Relaxed structures from a DFT study of Ag on Al's site in AlN (P63mc)

They can include metastable forms and reference structures, such as a clean host or a free molecule. Learned potentials proposed many of the starting structures, and made any amorphous part.

A periodic cell (AgAl79N80, charge -2), relaxed in HSE06:
160
Lattice="-12.4285 0 0 6.2142 -5.3817 9.9579 -1.5536 13.4542 0" pbc="T T T"
Al -12.421 1.808 0.002
Al -9.329 1.807 0
Al -9.315 7.156 0.002
Al -6.214 12.564 0.008
Ag -12.427 12.565 0.127
N -7.762 -0.899 1.912
N -4.66 -0.892 1.909
N -1.559 -0.897 1.913
N -9.318 1.803 1.913
N -6.215 1.79 1.897
N -3.106 1.794 1.9
N -0.003 1.805 1.917
N -10.877 4.484 1.902
N -7.759 4.486 1.897
N -4.661 4.48 1.89
N -1.56 4.489 1.9
N -9.319 7.164 1.901
N -6.21 7.176 1.889
N -3.112 7.166 1.896
N 0 7.176 1.901
N -10.871 9.857 1.908
N -7.768 9.867 1.897
N -4.661 9.87 1.898
N -1.558 9.858 1.908
N -10.875 -0.897 2.365
Al -10.875 0.913 2.536
Al -7.777 0.891 2.49
Al -4.66 0.898 2.489
Al -1.545 0.893 2.492
Al -9.319 3.59 2.485
Al -6.213 3.581 2.479
Al -3.106 3.586 2.485
Al -0.004 3.591 2.492
Al -10.877 6.277 2.486
Al -7.761 6.278 2.483
Al -4.663 6.274 2.482
Al -1.555 6.281 2.485
Al -9.322 8.966 2.48
Al -6.213 8.972 2.478
Al -3.107 8.967 2.478
Al 0 8.978 2.491
Al -10.862 11.65 2.535
Al -7.768 11.663 2.488
Al -4.66 11.665 2.489
Al -1.567 11.651 2.535
N -9.267 -1.827 4.449
N -6.205 -1.792 4.387
N -3.117 -1.791 4.388
N -0.055 -1.827 4.449
N -7.768 0.898 4.398
N -4.66 0.898 4.393
N -1.554 0.899 4.4
N -9.318 3.601 4.385
N -6.212 3.58 4.372
N -3.105 3.587 4.383
N -0.007 3.604 4.397
N -7.763 6.278 4.376
N -4.663 6.272 4.375
N -1.554 6.279 4.382
N 1.551 6.278 4.383
N -9.318 8.959 4.374
N -6.213 8.969 4.374
N -3.112 8.959 4.373
N 0 8.967 4.396
N 1.553 0.963 4.451
Al 1.553 -0.898 4.855
Al -7.753 -0.9 4.998
Al -4.661 -0.901 4.985
Al -1.569 -0.9 4.999
Al -9.314 1.811 4.997
Al -6.215 1.793 4.981
Al -3.107 1.795 4.983
Al -0.007 1.811 4.998
Al -7.761 4.484 4.968
Al -4.664 4.479 4.968
Al -1.56 4.493 4.985
Al 1.556 4.489 4.984
Al -9.319 7.174 4.968
Al -6.213 7.177 4.981
Al -3.11 7.175 4.968
Al -0.001 7.174 4.982
Al -1.565 9.85 4.996
Al -7.771 9.865 4.967
Al -4.657 9.866 4.967
Al 1.564 9.85 4.997
N -6.231 -3.583 6.847
N -3.089 -3.582 6.847
N 1.553 -0.897 6.835
N -7.76 4.467 6.847
N -4.664 4.465 6.846
N -9.331 7.184 6.847
N -3.097 7.184 6.846
N 0.002 -3.601 6.892
N 3.106 -3.601 6.893
N -7.758 -0.891 6.893
N -4.66 -0.903 6.887
N -1.562 -0.89 6.893
N -6.21 1.789 6.88
N -3.11 1.793 6.881
N -0.01 1.806 6.896
N 3.117 1.801 6.892
N -1.56 4.489 6.885
N 1.558 4.488 6.885
N -6.213 7.176 6.863
N 0 7.17 6.877
Al 0.008 -1.792 7.439
Al 3.099 -1.791 7.44
Al 1.554 0.888 7.439
Al -6.214 -1.807 7.485
Al -3.107 -1.806 7.485
Al -7.765 0.899 7.476
Al -4.661 0.892 7.474
Al -1.557 0.899 7.476
Al -6.213 3.592 7.466
Al -3.118 3.592 7.482
Al -0.001 3.599 7.478
Al 3.118 3.597 7.484
Al -7.777 6.271 7.472
Al -4.65 6.27 7.471
Al -1.564 6.288 7.482
Al 1.563 6.288 7.481
Al -6.214 8.984 7.471
Al -3.115 8.963 7.47
Al 0 8.961 7.476
Al 3.116 8.963 7.471
N -4.661 -4.191 9.265
N -4.417 6.131 9.265
N 4.418 6.134 9.266
N -1.551 -4.482 9.37
N 1.554 -4.478 9.375
N 4.657 -4.48 9.371
N -6.244 -1.757 9.379
N -3.078 -1.756 9.38
N 0.006 -1.797 9.355
N 3.101 -1.791 9.356
N -4.662 0.891 9.373
N -1.541 0.898 9.373
N 1.547 0.883 9.353
N 4.655 0.903 9.374
N -3.088 3.54 9.376
N 3.085 3.547 9.378
N -6.214 3.576 9.365
N 0.002 3.594 9.373
N -1.519 6.288 9.377
N 1.519 6.291 9.376
Al -0.005 -3.59 9.948
Al 3.112 -3.586 9.95
Al 1.551 -0.904 9.943
Al 0.007 1.8 9.944
Al -1.562 4.493 9.949
Al 1.561 4.498 9.95
Al -4.662 -0.91 9.953
Al -1.536 -0.891 9.952
Al 4.647 -0.887 9.954
Al -6.214 1.795 9.956
Al 3.094 1.78 9.951
Al -4.648 4.481 9.954
Al 4.648 4.483 9.954
Al -3.108 7.162 9.957
Al 3.108 7.164 9.957

A periodic cell (AgAl79N80, charge -1, net moment 1 μB), relaxed in HSE06:
160
Lattice="-12.4285 0 0 6.2142 -5.3817 9.9579 -1.5536 13.4542 0" pbc="T T T"
Al -12.44 1.83 -0.001
Al -7.75 4.497 0.002
Al -1.568 4.5 0.001
Al -9.311 7.153 0.002
Al -3.122 7.16 0.002
Al -6.215 12.565 0.005
N -7.758 -0.896 1.907
N -4.66 -0.891 1.907
N -1.562 -0.894 1.907
N -9.313 1.805 1.907
N -6.213 1.793 1.899
N -3.108 1.796 1.901
N -0.007 1.806 1.909
N -10.876 4.483 1.899
N -7.759 4.489 1.904
N -4.661 4.483 1.9
N -1.56 4.489 1.903
N -9.317 7.164 1.904
N -6.211 7.176 1.899
N -3.113 7.167 1.904
N -0.001 7.172 1.899
N -10.871 9.853 1.904
N -7.766 9.866 1.9
N -4.662 9.868 1.9
N -1.558 9.854 1.904
N -10.874 -0.896 2.135
Al -10.875 0.933 2.503
Al -7.769 0.896 2.489
Al -4.66 0.899 2.492
Al -1.552 0.897 2.49
Al -9.318 3.595 2.487
Al -6.213 3.583 2.487
Al -3.107 3.587 2.489
Al -0.005 3.596 2.491
Al -10.876 6.276 2.486
Al -7.761 6.279 2.495
Al -4.665 6.276 2.494
Al -1.555 6.28 2.489
Al -9.318 8.962 2.483
Al -6.213 8.969 2.488
Al -3.111 8.964 2.483
Al 0 8.969 2.488
Al -10.845 11.641 2.502
Al -1.582 11.642 2.501
Al -7.763 11.661 2.488
Al -4.664 11.663 2.489
N -9.307 -1.803 4.408
N -6.211 -1.791 4.387
N -3.11 -1.791 4.387
N -0.014 -1.803 4.407
N -7.768 0.898 4.392
N -4.66 0.897 4.393
N -1.553 0.899 4.393
N 1.553 0.916 4.409
N -9.323 3.593 4.386
N -6.213 3.582 4.381
N -3.105 3.586 4.387
N -0.002 3.595 4.394
N -7.763 6.28 4.393
N -4.665 6.277 4.393
N -1.553 6.278 4.386
N 1.551 6.277 4.384
N -9.322 8.967 4.379
N -6.214 8.967 4.389
N -3.108 8.967 4.379
N 0 8.968 4.39
Al -7.763 -0.896 4.984
Al -4.66 -0.899 4.983
Al -1.559 -0.896 4.984
Al 1.553 -0.897 4.958
Al -9.318 1.801 4.984
Al -6.214 1.792 4.982
Al -3.107 1.794 4.982
Al -0.004 1.801 4.985
Al -7.765 4.481 4.973
Al -4.662 4.478 4.975
Al -1.557 4.488 4.984
Al 1.555 4.488 4.983
Al -9.324 7.177 4.972
Al -6.214 7.177 5
Al -3.106 7.177 4.973
Al 0 7.175 4.979
Al -7.772 9.867 4.971
Al -4.657 9.868 4.972
Al -1.557 9.859 4.983
Al 1.556 9.859 4.983
N -6.23 -3.58 6.856
N -3.092 -3.579 6.857
N 0.002 -3.59 6.881
N 3.105 -3.589 6.881
N -7.769 -0.893 6.88
N -4.66 -0.901 6.883
N -1.552 -0.893 6.88
N 1.553 -0.897 6.869
N -6.213 1.787 6.88
N -3.106 1.788 6.879
N -0.001 1.799 6.884
N 3.107 1.793 6.88
N -7.766 4.465 6.857
N -4.661 4.465 6.858
N -1.556 4.486 6.884
N 1.556 4.487 6.883
N -9.334 7.184 6.856
N -6.214 7.176 6.908
N -3.095 7.183 6.857
N 0 7.176 6.874
Al -6.218 -1.795 7.477
Al -3.103 -1.795 7.478
Al 0.001 -1.795 7.462
Al 3.105 -1.793 7.462
Al -7.77 0.898 7.471
Al -4.66 0.893 7.472
Al -1.552 0.897 7.472
Al 1.553 0.895 7.463
Al -6.214 3.587 7.467
Al -3.11 3.584 7.479
Al 0 3.593 7.474
Al 3.109 3.587 7.479
Al -7.794 6.262 7.472
Al -4.635 6.261 7.473
Al -1.555 6.284 7.478
Al 1.555 6.285 7.477
Al -6.215 9.003 7.473
Al -3.11 8.967 7.467
Al 0 8.967 7.47
Al 3.11 8.968 7.467
N -4.662 -4.189 9.297
N -4.418 6.131 9.298
N 4.416 6.133 9.295
N -1.549 -4.48 9.368
N 1.554 -4.478 9.37
N 4.654 -4.478 9.369
N 0.005 -1.796 9.366
N 3.101 -1.79 9.366
N -6.245 -1.749 9.372
N -3.076 -1.749 9.374
N -4.66 0.894 9.371
N -1.537 0.897 9.369
N 1.545 0.884 9.365
N 4.651 0.904 9.37
N -3.083 3.538 9.374
N 3.08 3.543 9.374
N -6.215 3.576 9.367
N 0.002 3.588 9.371
N -1.516 6.283 9.373
N 1.516 6.286 9.372
Al -3.096 -3.553 9.956
Al -0.001 -3.588 9.954
Al 3.107 -3.585 9.954
Al -4.662 -0.903 9.951
Al 1.55 -0.902 9.956
Al -6.215 1.79 9.954
Al 0.005 1.799 9.955
Al -4.639 4.455 9.954
Al -1.556 4.487 9.951
Al 1.556 4.492 9.951
Al 4.638 4.458 9.953
Ag -6.213 7.184 9.951
Al -3.083 7.167 9.956
Al 3.083 7.169 9.955

A periodic cell (AgAl79N80, net moment 2 μB), relaxed in HSE06:
160
Lattice="-12.4285 0 0 6.2142 -5.3817 9.9579 -1.5536 13.4542 0" pbc="T T T"
Al -12.447 1.855 0
Al -7.75 4.501 0.004
Al -4.664 4.483 0
Al -1.572 4.505 0.003
Al -12.429 7.161 -0.001
Al -9.309 7.154 0.002
Al -6.208 7.181 0
Al -3.12 7.165 0.002
Al -10.858 9.801 0.012
Al -1.559 9.807 0.013
Al -9.292 12.563 0.01
Al -6.212 12.562 0.001
Al -3.135 12.577 0.012
N -7.766 -0.899 1.903
N -4.659 -0.895 1.899
N -1.551 -0.895 1.904
N -9.317 1.803 1.902
N -6.215 1.789 1.897
N -3.107 1.793 1.899
N -0.006 1.807 1.905
N -10.876 4.485 1.899
N -7.76 4.489 1.906
N -4.661 4.483 1.902
N -1.56 4.49 1.904
N -9.316 7.166 1.905
N -6.211 7.178 1.903
N -3.111 7.171 1.904
N 0 7.172 1.901
N -10.871 9.849 1.907
N -7.767 9.866 1.9
N -4.658 9.869 1.901
N -1.553 9.854 1.906
N -10.872 -0.906 2.112
Al -10.876 0.938 2.505
Al -7.771 0.898 2.491
Al -4.661 0.898 2.489
Al -1.551 0.902 2.494
Al -9.319 3.597 2.487
Al -6.213 3.583 2.486
Al -3.107 3.587 2.489
Al -0.004 3.599 2.492
Al -10.875 6.276 2.488
Al -7.76 6.279 2.495
Al -4.663 6.275 2.493
Al -1.555 6.279 2.492
Al -9.314 8.959 2.489
Al -6.212 8.971 2.489
Al -3.112 8.962 2.49
Al 0.001 8.962 2.5
Al -10.842 11.631 2.516
Al -1.583 11.634 2.517
Al -7.762 11.661 2.489
Al -4.663 11.663 2.49
N -9.31 -1.803 4.409
N -6.213 -1.788 4.384
N -3.107 -1.788 4.385
N -0.01 -1.803 4.41
N -7.769 0.897 4.39
N -4.66 0.896 4.389
N -1.552 0.898 4.392
N 1.552 0.908 4.404
N -9.323 3.59 4.387
N -6.213 3.58 4.381
N -3.104 3.585 4.387
N -0.001 3.593 4.393
N -7.763 6.28 4.399
N -4.663 6.277 4.396
N -1.553 6.278 4.39
N 1.553 6.278 4.388
N -9.322 8.968 4.384
N -6.213 8.973 4.39
N -3.106 8.968 4.385
N 0 8.968 4.397
Al -7.763 -0.894 4.986
Al -4.66 -0.897 4.981
Al -1.558 -0.893 4.988
Al 1.554 -0.898 4.972
Al -9.318 1.798 4.983
Al -6.214 1.79 4.978
Al -3.107 1.792 4.979
Al -0.003 1.8 4.985
Al -7.765 4.477 4.967
Al -4.661 4.474 4.968
Al -1.555 4.485 4.981
Al 1.554 4.486 4.98
Al -9.324 7.177 4.97
Al -6.211 7.183 4.984
Al -3.104 7.176 4.973
Al 0 7.173 4.981
Al -7.773 9.872 4.968
Al -4.655 9.873 4.971
Al -1.555 9.859 4.99
Al 1.556 9.859 4.989
N -6.233 -3.573 6.854
N -3.091 -3.574 6.858
N 0.001 -3.591 6.887
N 3.105 -3.59 6.885
N -7.772 -0.892 6.88
N -4.66 -0.899 6.88
N -1.55 -0.892 6.881
N 1.553 -0.897 6.875
N -6.214 1.786 6.878
N -3.105 1.788 6.877
N 0.001 1.798 6.883
N 3.106 1.793 6.879
N -7.764 4.469 6.86
N -4.661 4.465 6.859
N -1.555 4.484 6.882
N 1.557 4.487 6.881
N -9.326 7.181 6.866
N -6.21 7.187 6.904
N -3.1 7.178 6.868
N 0.001 7.174 6.879
Al -7.778 6.265 7.422
Al -4.644 6.258 7.433
Al -6.22 -1.787 7.474
Al -3.102 -1.787 7.474
Al 0.001 -1.793 7.467
Al 3.106 -1.792 7.466
Al -7.77 0.898 7.47
Al -4.659 0.894 7.469
Al -1.55 0.899 7.471
Al 1.553 0.896 7.466
Al -6.212 3.579 7.462
Al -3.106 3.579 7.47
Al 0.002 3.591 7.471
Al 3.108 3.584 7.468
Al -1.552 6.279 7.467
Al 1.555 6.281 7.466
Al -6.217 9.022 7.455
Al -3.112 8.97 7.466
Al 0 8.968 7.471
Al 3.11 8.974 7.465
N -4.672 -4.187 9.289
N -4.477 6.129 9.306
N 4.484 6.147 9.301
N -1.561 -4.483 9.37
N 1.553 -4.483 9.371
N 4.661 -4.475 9.369
N 0.003 -1.796 9.369
N 3.101 -1.79 9.368
N -6.245 -1.738 9.37
N -3.079 -1.743 9.371
N -4.658 0.899 9.37
N -1.537 0.902 9.37
N 1.549 0.891 9.368
N 4.65 0.909 9.37
N -6.212 3.57 9.365
N -3.086 3.55 9.369
N 0.005 3.591 9.371
N 3.092 3.564 9.369
N -1.536 6.277 9.368
N 1.545 6.282 9.367
Ag -6.193 7.233 9.912
Al -0.002 -3.587 9.955
Al 3.104 -3.581 9.956
Al -3.098 -3.533 9.956
Al -4.662 -0.894 9.952
Al -1.552 4.48 9.955
Al 1.556 4.487 9.957

A periodic cell (AgAl79N80, charge +1, net moment 3 μB), relaxed in HSE06:
160
Lattice="-12.4285 0 0 6.2142 -5.3817 9.9579 -1.5536 13.4542 0" pbc="T T T"
Al -12.479 1.84 0.02
Al -9.272 1.84 0.019
Al -6.206 1.8 -0.001
Al -3.116 1.802 0
Al -10.875 4.489 -0.001
Al -7.756 4.495 0.003
Al -4.662 4.484 0.002
Al -1.564 4.496 0.001
Al -9.314 7.16 0.001
Al -6.212 7.177 0.002
Al -3.117 7.162 0.002
Al -10.861 9.799 0.016
Al -1.568 9.8 0.016
Al -7.764 9.862 -0.001
Al -4.666 9.863 0
Al -9.262 12.579 0.019
Al -6.214 12.562 0.002
Al -3.167 12.58 0.019
N -7.765 -0.896 1.904
N -4.66 -0.895 1.899
N -1.555 -0.896 1.904
N -9.319 1.796 1.904
N -6.216 1.79 1.898
N -3.105 1.791 1.899
N -0.002 1.797 1.905
N -10.876 4.483 1.898
N -7.766 4.485 1.903
N -4.66 4.482 1.903
N -1.554 4.485 1.898
N -9.32 7.171 1.902
N -6.213 7.176 1.906
N -3.109 7.172 1.902
N 0 7.178 1.898
N -10.874 9.863 1.902
N -7.768 9.868 1.901
N -4.66 9.869 1.902
N -1.553 9.863 1.902
N -10.875 -0.897 2.108
Al -10.875 0.948 2.531
Al -7.765 0.899 2.502
Al -4.66 0.899 2.492
Al -1.557 0.9 2.503
Al -9.321 3.598 2.492
Al -6.213 3.584 2.485
Al -3.106 3.587 2.488
Al -0.003 3.599 2.496
Al -10.877 6.277 2.486
Al -7.765 6.278 2.49
Al -4.662 6.275 2.49
Al -1.553 6.278 2.487
Al -9.316 8.962 2.488
Al -6.214 8.969 2.489
Al -3.113 8.962 2.489
Al 0 8.965 2.5
Al -10.832 11.635 2.529
Al -1.596 11.635 2.53
Al -7.759 11.66 2.493
Al -4.669 11.661 2.494
N -9.313 -1.798 4.413
N -6.214 -1.788 4.388
N -3.107 -1.788 4.388
N -0.009 -1.799 4.413
N -7.77 0.897 4.395
N -4.66 0.897 4.39
N -1.552 0.897 4.396
N 1.552 0.907 4.414
N -9.325 3.586 4.387
N -6.214 3.581 4.382
N -3.103 3.584 4.385
N -0.001 3.588 4.392
N -7.768 6.278 4.396
N -4.66 6.277 4.396
N -1.551 6.277 4.384
N 1.55 6.276 4.384
N -9.326 8.971 4.383
N -6.214 8.972 4.395
N -3.103 8.972 4.383
N 0 8.97 4.394
Al -7.762 -0.892 4.992
Al -4.66 -0.895 4.981
Al -1.559 -0.892 4.993
Al 1.553 -0.896 4.986
Al -9.317 1.798 4.992
Al -6.212 1.791 4.98
Al -3.107 1.793 4.98
Al -0.006 1.801 4.994
Al -7.768 4.474 4.963
Al -4.659 4.472 4.961
Al -1.554 4.485 4.978
Al 1.552 4.485 4.979
Al -9.331 7.178 4.962
Al -6.214 7.176 4.964
Al -3.098 7.178 4.961
Al 0 7.173 4.976
Al -7.776 9.873 4.964
Al -4.653 9.873 4.964
Al -1.553 9.86 4.991
Al 1.553 9.86 4.991
N -6.227 -3.58 6.86
N -3.094 -3.58 6.861
N 0.002 -3.588 6.886
N 3.105 -3.588 6.886
N -7.769 -0.894 6.885
N -4.66 -0.9 6.88
N -1.552 -0.894 6.886
N 1.553 -0.897 6.883
N -6.214 1.789 6.88
N -3.106 1.789 6.879
N -0.001 1.796 6.888
N 3.107 1.792 6.885
N -7.768 4.469 6.86
N -4.66 4.468 6.859
N -1.554 4.485 6.88
N 1.554 4.485 6.88
N -9.333 7.183 6.859
N -6.214 7.175 6.896
N -3.095 7.183 6.858
N 0 7.177 6.875
Al -7.792 6.264 7.392
Al -4.637 6.263 7.391
Al -6.214 8.997 7.393
Al -6.217 -1.788 7.464
Al -3.104 -1.788 7.465
Al 0.001 -1.792 7.47
Al 3.105 -1.792 7.469
Al -7.769 0.898 7.471
Al -4.659 0.895 7.467
Al -1.552 0.898 7.473
Al 1.551 0.896 7.471
Al -6.214 3.581 7.456
Al -3.103 3.58 7.462
Al 0 3.589 7.471
Al 3.103 3.583 7.465
Al -1.549 6.278 7.459
Al 1.549 6.279 7.46
Al -3.104 8.971 7.46
Al 0 8.968 7.469
Al 3.104 8.971 7.46
N -4.661 -4.257 9.288
N -4.466 6.166 9.286
N 4.465 6.166 9.286
N -1.552 -4.483 9.367
N 1.554 -4.485 9.37
N 4.658 -4.482 9.367
N -6.224 -1.772 9.365
N -3.097 -1.772 9.367
N 0.001 -1.794 9.371
N 3.105 -1.792 9.37
N -4.66 0.898 9.369
N -1.547 0.898 9.372
N 1.549 0.892 9.371
N 4.657 0.902 9.371
N -6.215 3.584 9.364
N -3.094 3.568 9.366
N 0 3.587 9.371
N 3.092 3.57 9.368
N -1.537 6.275 9.363
N 1.537 6.276 9.363
Ag -6.215 7.175 9.939
Al -6.214 1.783 9.956

A periodic cell (AgAl79N80, net moment 2 μB), relaxed in HSE06:
160
Lattice="-12.4285 0 0 6.2142 -5.3817 9.9579 -1.5536 13.4542 0" pbc="T T T"
Al -12.448 1.855 -0.001
Al -7.75 4.5 0.002
Al -1.572 4.505 0.001
Al -9.31 7.153 0.001
Al -3.12 7.165 0.001
Al -10.858 9.8 0.011
Al -1.559 9.807 0.012
Al -9.292 12.561 0.008
Al -6.212 12.561 0
Al -3.136 12.577 0.011
N -7.766 -0.9 1.902
N -4.659 -0.896 1.897
N -1.552 -0.896 1.903
N -9.318 1.802 1.901
N -6.216 1.789 1.896
N -3.107 1.792 1.898
N -0.007 1.806 1.904
N -10.876 4.484 1.898
N -7.761 4.488 1.905
N -4.661 4.482 1.901
N -1.56 4.489 1.902
N -9.316 7.165 1.903
N -6.211 7.177 1.902
N -3.112 7.17 1.902
N -0.001 7.171 1.9
N -10.871 9.848 1.905
N -7.767 9.865 1.899
N -4.658 9.868 1.899
N -1.554 9.853 1.905
N -10.873 -0.906 2.11
Al -10.877 0.938 2.504
Al -7.772 0.897 2.489
Al -4.661 0.897 2.488
Al -1.552 0.901 2.492
Al -9.32 3.596 2.486
Al -6.213 3.582 2.484
Al -3.107 3.586 2.487
Al -0.005 3.598 2.491
Al -10.875 6.275 2.487
Al -7.761 6.278 2.494
Al -4.663 6.275 2.492
Al -1.556 6.278 2.49
Al -9.314 8.958 2.488
Al -6.212 8.97 2.487
Al -3.112 8.961 2.489
Al 0.001 8.961 2.498
Al -10.842 11.63 2.514
Al -1.584 11.634 2.515
Al -7.762 11.66 2.487
Al -4.664 11.662 2.489
N -9.311 -1.804 4.408
N -6.213 -1.789 4.382
N -3.107 -1.789 4.384
N -0.011 -1.803 4.408
N -7.77 0.896 4.388
N -4.66 0.895 4.387
N -1.552 0.897 4.39
N 1.552 0.907 4.403
N -9.323 3.589 4.385
N -6.214 3.579 4.38
N -3.104 3.584 4.385
N -0.001 3.592 4.392
N -7.763 6.279 4.397
N -4.663 6.276 4.395
N -1.553 6.277 4.388
N 1.552 6.277 4.386
N -9.323 8.967 4.382
N -6.213 8.972 4.389
N -3.106 8.967 4.384
N -0.001 8.967 4.395
Al -7.763 -0.895 4.984
Al -4.661 -0.898 4.98
Al -1.558 -0.894 4.986
Al 1.553 -0.898 4.97
Al -9.319 1.797 4.981
Al -6.214 1.789 4.977
Al -3.107 1.791 4.978
Al -0.004 1.799 4.984
Al -7.765 4.476 4.965
Al -4.661 4.473 4.966
Al -1.556 4.484 4.98
Al 1.554 4.485 4.979
Al -9.325 7.176 4.969
Al -6.211 7.182 4.983
Al -3.104 7.175 4.972
Al 0 7.172 4.979
Al -7.773 9.871 4.967
Al -4.655 9.872 4.97
Al -1.556 9.858 4.989
Al 1.555 9.858 4.988
N -6.233 -3.574 6.852
N -3.091 -3.575 6.857
N 0 -3.592 6.885
N 3.104 -3.591 6.884
N -7.772 -0.892 6.878
N -4.661 -0.9 6.879
N -1.55 -0.893 6.88
N 1.552 -0.898 6.874
N -6.214 1.785 6.876
N -3.105 1.787 6.876
N 0 1.797 6.881
N 3.106 1.793 6.878
N -7.765 4.468 6.859
N -4.661 4.464 6.857
N -1.555 4.483 6.881
N 1.556 4.486 6.88
N -9.327 7.18 6.864
N -6.21 7.185 6.902
N -3.1 7.178 6.866
N 0.001 7.174 6.877
Al -7.779 6.264 7.42
Al -4.644 6.256 7.432
Al -6.22 -1.788 7.472
Al -3.103 -1.789 7.473
Al 0 -1.794 7.465
Al 3.105 -1.793 7.464
Al -7.771 0.897 7.468
Al -4.659 0.893 7.468
Al -1.55 0.898 7.47
Al 1.552 0.895 7.464
Al -6.213 3.578 7.46
Al -3.106 3.578 7.468
Al 0.001 3.59 7.47
Al 3.107 3.583 7.467
Al -1.553 6.278 7.466
Al 1.554 6.28 7.465
Al -6.218 9.021 7.453
Al -3.113 8.969 7.465
Al -0.001 8.967 7.469
Al 3.11 8.973 7.464
N -4.673 -4.189 9.288
N -4.475 6.127 9.304
N 4.483 6.148 9.3
N -1.562 -4.484 9.368
N 1.552 -4.484 9.369
N 4.661 -4.475 9.367
N 0.003 -1.797 9.368
N 3.101 -1.79 9.367
N -6.246 -1.739 9.368
N -3.08 -1.744 9.37
N -4.658 0.898 9.368
N -1.537 0.901 9.368
N 1.548 0.89 9.366
N 4.649 0.908 9.368
N -3.086 3.549 9.368
N -6.213 3.569 9.364
N 0.005 3.59 9.369
N 3.093 3.564 9.368
N -1.535 6.276 9.366
N 1.545 6.281 9.366
Ag -6.191 7.231 9.91
Al -0.003 -3.588 9.953
Al 3.103 -3.582 9.954
Al -3.099 -3.535 9.955
Al -4.663 -0.895 9.951
Al 1.55 -0.9 9.957
Al -6.215 1.779 9.956
Al 0.005 1.799 9.957
Al -1.553 4.479 9.954
Al 1.556 4.486 9.955

A periodic cell (AgAl79N80, charge -1, net moment 1 μB), relaxed in HSE06:
160
Lattice="-12.4285 0 0 6.2142 -5.3817 9.9579 -1.5536 13.4542 0" pbc="T T T"
Al -7.749 4.497 0.001
Al -1.567 4.501 0
Al -9.31 7.153 0.001
Al -3.121 7.16 0.001
Al -6.214 12.565 0.004
N -7.758 -0.895 1.906
N -4.66 -0.89 1.906
N -1.562 -0.894 1.906
N -9.313 1.805 1.906
N -6.213 1.793 1.898
N -3.107 1.796 1.9
N -0.007 1.807 1.908
N -10.876 4.484 1.898
N -7.759 4.489 1.903
N -4.661 4.483 1.899
N -1.559 4.49 1.902
N -9.316 7.164 1.903
N -6.211 7.177 1.898
N -3.112 7.167 1.903
N 0 7.173 1.898
N -10.87 9.853 1.903
N -7.766 9.866 1.899
N -4.661 9.869 1.899
N -1.557 9.854 1.903
N -10.873 -0.895 2.134
Al -10.874 0.934 2.502
Al -7.769 0.896 2.488
Al -4.66 0.9 2.49
Al -1.551 0.898 2.489
Al -9.318 3.596 2.486
Al -6.212 3.584 2.486
Al -3.107 3.588 2.488
Al -0.004 3.596 2.49
Al -10.876 6.276 2.485
Al -7.76 6.28 2.494
Al -4.664 6.276 2.493
Al -1.555 6.28 2.488
Al -9.317 8.962 2.482
Al -6.213 8.97 2.487
Al -3.111 8.965 2.482
Al 0 8.97 2.487
Al -10.845 11.642 2.501
Al -1.582 11.642 2.501
Al -7.763 11.662 2.487
Al -4.664 11.664 2.488
N -9.307 -1.803 4.406
N -6.211 -1.791 4.386
N -3.109 -1.79 4.386
N -0.014 -1.803 4.406
N -7.767 0.899 4.391
N -4.66 0.898 4.392
N -1.553 0.899 4.392
N 1.553 0.916 4.408
N -9.322 3.593 4.385
N -6.213 3.582 4.38
N -3.104 3.587 4.386
N -0.002 3.596 4.393
N -7.762 6.28 4.392
N -4.664 6.277 4.392
N -1.553 6.279 4.385
N 1.552 6.278 4.383
N -9.321 8.968 4.378
N -6.213 8.968 4.388
N -3.107 8.968 4.378
N 0 8.969 4.389
Al -7.762 -0.896 4.983
Al -4.66 -0.898 4.982
Al -1.558 -0.896 4.983
Al 1.554 -0.897 4.957
Al -9.318 1.801 4.983
Al -6.214 1.793 4.98
Al -3.106 1.794 4.981
Al -0.003 1.802 4.984
Al -7.765 4.481 4.972
Al -4.661 4.479 4.974
Al -1.556 4.489 4.983
Al 1.555 4.489 4.982
Al -9.323 7.177 4.971
Al -6.213 7.177 4.999
Al -3.106 7.177 4.972
Al 0 7.175 4.978
Al -7.771 9.868 4.97
Al -4.656 9.868 4.971
Al -1.556 9.86 4.982
Al 1.557 9.86 4.982
N -6.229 -3.579 6.855
N -3.091 -3.579 6.856
N 0.003 -3.59 6.88
N 3.105 -3.589 6.88
N -7.769 -0.893 6.879
N -4.659 -0.901 6.882
N -1.551 -0.893 6.879
N 1.553 -0.896 6.868
N -6.213 1.788 6.879
N -3.105 1.789 6.878
N -0.001 1.799 6.882
N 3.107 1.794 6.879
N -7.766 4.466 6.856
N -4.66 4.465 6.857
N -1.556 4.487 6.883
N 1.556 4.488 6.882
N -9.333 7.185 6.855
N -6.213 7.177 6.907
N -3.095 7.184 6.856
N 0 7.176 6.873
Al -6.218 -1.795 7.476
Al -3.102 -1.795 7.477
Al 0.002 -1.794 7.461
Al 3.106 -1.793 7.461
Al -7.769 0.899 7.47
Al -4.659 0.894 7.471
Al -1.551 0.898 7.471
Al 1.553 0.895 7.461
Al -6.214 3.588 7.466
Al -3.109 3.584 7.478
Al 0.001 3.594 7.473
Al 3.11 3.588 7.477
Al -7.793 6.263 7.471
Al -4.634 6.262 7.472
Al -1.554 6.284 7.477
Al 1.555 6.285 7.476
Al -6.214 9.003 7.472
Al -3.11 8.968 7.466
Al 0.001 8.967 7.469
Al 3.11 8.968 7.466
N -4.661 -4.189 9.296
N -4.417 6.132 9.297
N 4.417 6.133 9.294
N -1.548 -4.48 9.367
N 1.554 -4.477 9.369
N 4.655 -4.477 9.368
N 0.005 -1.795 9.365
N 3.102 -1.789 9.365
N -6.244 -1.748 9.371
N -3.076 -1.748 9.372
N -4.66 0.894 9.37
N -1.537 0.897 9.368
N 1.546 0.884 9.364
N 4.652 0.904 9.369
N -3.082 3.539 9.373
N 3.081 3.543 9.372
N -6.214 3.576 9.366
N 0.002 3.589 9.37
N -1.516 6.284 9.372
N 1.516 6.286 9.371
Al -1.556 4.488 9.95
Ag -6.213 7.184 9.95
Al -6.225 -3.552 9.956
Al -3.096 -3.553 9.955
Al 0 -3.588 9.953
Al 3.108 -3.584 9.953
Al -4.661 -0.903 9.95
Al 1.551 -0.901 9.955
Al -6.215 1.791 9.953
Al 0.005 1.8 9.954
Al -4.638 4.456 9.953
Al 1.556 4.492 9.95
Al 4.639 4.459 9.952
Al -3.082 7.168 9.955
Al 3.083 7.17 9.954
